Computed values

r2SCAN predicts that Sr2AuAl [#160] (fixed Sr2RhAl cell) has a density of states within about 0.2 eV of the Fermi level of 0.950 states/eV per atom and a mean Fermi velocity of 3.644 10⁵ m/s.

LDA (VWN) gives RbFeI3 [#194] (up-down-up-down spin configuration) a density of states within about 0.4 eV of the Fermi level of 0.830 states/eV per atom, a largest spin moment on one atom of 3.230 μB and an energy relative to the parallel start of 59.30 meV per Fe atom.

PBEsol+SOC predicts that WCo4Al [#216] (remark: doubtful) has a net moment of 0.22 μB per atom.

PBE0 gives HfRe2S3Se2Te [Cm] (-2.4% biaxial strain in the (001) plane, other dimensions held) (remark: doubtful: the step to a band edge, which was taken from another method's bands, may not hold here) a calculated smallest direct gap of 2.159 eV.

LDA gives Ga3B3N4P2 [#156] (remark: doubtful: it includes the strain energy of another functional's geometry) an energy of formation of -0.57 eV per atom.

PET-MAD-S 1.6+D3(BJ) (machine-learned potential) gives Ga2TeS [R3m] a volume of 25.6 Å³ per atom.

MACE-MPA-0 (machine-learned potential) gives BaMn2Al2 [#139] (remark: doubtful: it relaxed to a cell whose proportions differ from the given one's by over 8%; without LO-TO splitting) a top optical phonon of 268 cm⁻¹.

PBEsol gives Sr4Ru2CoNiSi4 [#5] a volume of 22.9 Å³ per atom.